According to HSE06, monoclinic V$_2$TiBaO$_8$ (space group No. 12) has a theoretical E$_g$^dir of 3.93 eV and a theoretical energy gap including spin-orbit interaction of 3.86 eV.

According to r2SCAN+rVV10, triclinic C$_7$H$_8$Cu$_2$N$_{16}$ (space group No. 2) has a theoretical E$_g$^dir of 0.93 eV.

According to HSE06, K2B2S5 (space group Pnma) has a theoretical E$_g$^dir of 3.89 eV and a theoretical energy gap including spin-orbit interaction of 3.89 eV.

According to HSE06, monoclinic MnBaSe$_2$ (space group No. 14) has a theoretical E$_g$^dir of 3.37 eV.

According to HSE06, monoclinic HfMnK$_2$Se$_4$ (space group No. 10) has a theoretical E$_g$^dir of 1.44 eV and a theoretical energy gap including spin-orbit interaction of 1.36 eV.

According to HSE06, triclinic CoZnGe$_2$O$_6$ (space group No. 2) has a theoretical E$_g$^dir of 3.01 eV.

At the HSE06 level, trigonal InHgKF$_6$ (space group No. 163) shows a theoretical E$_g$^dir of 4.96 eV, a theoretical energy gap including spin-orbit interaction of 4.81 eV and a theoretical minimum direct band gap with spin-orbit coupling of 4.81 eV.

At the r2SCAN level, monoclinic sodium zinc orthophosphate (space group No. 14) shows a theoretical E$_g$^dir of 4.60 eV.